First-principles data

formula	case	method	remark	result
SiO2 on (001) silicon	Si dangling bond (backed by three Si, a model of the Pb1 centre) near the interface, 0.6 Å into the Si from interface 2, total charge 0, reaction: Si-H + H2S → Si-SH + H2	r²SCAN+rVV10	one path at one site in one model; the reactants have a lower arrangement; not checked against measurements	barrier for the forward reaction 1.39 eV; reaction energy -0.47 eV
germanium dangling bond with two Si back-bonds and one Ge back-bond near the SiO2/Si0.5Ge0.5(001) interface, Si0.5Ge0.5 relaxed	0.9 Å into the Si0.5Ge0.5 from interface 1, total charge 0, reaction: Ge• + H2S → Ge-SH + H	RPBE	one path at one site in one model; the released atom ends up bonded, not free; the top is that of the reactants' approach, before the bond breaks; not checked against measurements	barrier for the forward reaction 0.61 eV; Ea,rev 0.28 eV